Task: estimate the r2SCAN ΔSCF on r2SCAN+rVV10 geometries result for a surface Ru atom (bonded to 2 H and 9 Ru, and to C of the adsorbate; 0.1 Å above the adsorbate-free surface's top heavy atom) beside intact adsorbed CF2 on 1 ML H(fcc)/Ru(0001) (adsorbed at an areal density of 0.99/nm²) (remark: its lab check passed, but had no case like this; at best metastable, as a reacted form is lower; a bond of the surface opens).
Answer: core-level Ru 3d5/2 binding energy (from the Fermi level, calibrated to one measured line) 279.87 eV, core-level Ru 3d5/2 binding-energy shift (relative to the substrate's own line) -0.12 eV, initial-state part of the Ru 3d5/2 shift (relative to the substrate's own line) -0.18 eV and final-state (screening) part of the Ru 3d5/2 shift (relative to the substrate's own line) 0.06 eV